Within hybrid DFT (HSE06), a neutral vanadium-on-palladium antisite (next to 8 Pd, 3 Pt and 1 V) in VPt2Pd6 [#69] (27-atom cell, from the pure elements) (remark: doubtful: it includes the strain energy of another functional's geometry) is found to have a defect formation enthalpy ΔHf of -1.0 eV. A neutral Mg vacancy in MgPt4PdSb [P4/mmm] (28-atom cell, from the pure elements) was studied in DFT (r2SCAN), where its defect formation enthalpy ΔHf equals 3.7 eV. A neutral missing palladium atom (site 1 of 3) in La2Pd4GaAl3 [#21] (30-atom cell, from the pure elements) was studied in DFT (PBEsol), where its defect formation enthalpy ΔHf equals 1.7 eV. A neutral Mn-on-In antisite (site 2 of 2) in MnPt12In3 [P4/mmm] (32-atom cell, from the pure elements) was studied in SOGGA (remark: doubtful: it includes the strain energy of another functional's geometry), where its defect formation enthalpy ΔHf equals 0.5 eV. Within hybrid DFT (HSE06), a neutral missing oxygen atom (site 4 of 4) in HfGe3O8 [#10] (48-atom cell, from the pure elements) (remark: doubtful: it includes the strain energy of another functional's geometry) is found to have a defect formation enthalpy ΔHf of 5.7 eV. Within rev-vdW-DF2, a neutral missing selenium atom in SrCaSSe [#160] (28-atom cell, from the pure elements) (remark: doubtful: it includes the strain energy of another functional's geometry) is found to have a defect formation enthalpy ΔHf of 4.7 eV. Within hybrid DFT (HSE06), a neutral Al vacancy (14-fold site) in Ru2CoAgAl4 [R-3m] (32-atom cell, from the pure elements) (remark: doubtful: it includes the strain energy of another functional's geometry) is found to have a defect formation enthalpy ΔHf of 2.7 eV. Within optB88-vdW, a neutral antimony-on-gallium antisite in GaAl5Sb6 [#146] (48-atom cell, from the pure elements) (remark: doubtful: it includes the strain energy of another functional's geometry) is found to have a defect formation enthalpy ΔHf of 1.8 eV. Within r2SCAN+D3(BJ), a neutral missing phosphorus atom (next to 2 Al and 2 In) in InAl7P3As5 [#8] (48-atom cell, from the pure elements) (remark: doubtful: it includes the strain energy of another functional's geometry) is found to have a defect formation enthalpy ΔHf of 3.7 eV. Within DFT (PBEsol), a neutral missing phosphorus atom (site 1 of 3) in Ga8P7As [#146] (32-atom cell, from the pure elements) is found to have a defect formation enthalpy ΔHf of 2.3 eV. A neutral S vacancy in Ca2S [R-3m] (24-atom cell, Ca-rich) was studied in DFT (PBEsol), where its defect formation enthalpy ΔHf equals 0.4 eV. A neutral selenium-on-sulfur antisite (site 1 of 3) in Hf4S3Se3Te2 [#1] (24-atom cell, from the pure elements) was studied in DFT (r2SCAN) (remark: doubtful: it includes the strain energy of another functional's geometry), where its defect formation enthalpy ΔHf equals 0.4 eV. Within PET-OMAD-S (machine-learned potential), a neutral missing aluminum atom (next to 6 Al and 6 Ti) in Ti5NbAl2C4 [#156] (48-atom cell, from the pure elements) is found to have a defect formation enthalpy ΔHf of 2.6 eV. A neutral silver-on-magnesium antisite in MgAg2SiS4 [#121] (32-atom cell, from the pure elements) was studied in DFT-LDA (remark: doubtful: it includes the strain energy of another functional's geometry), where its defect formation enthalpy ΔHf equals 2.8 eV. Within DFT (r2SCAN), a neutral Ge vacancy in SrRhGe2Si [I4mm] (25-atom cell, from the pure elements) is found to have a defect formation enthalpy ΔHf of 1.7 eV. Within r2SCAN+D3(BJ), a neutral yttrium-on-scandium antisite in Y3Sc2Al3O12 garnet (80-atom cell, from the pure elements) is found to have a defect formation enthalpy ΔHf of 0.7 eV.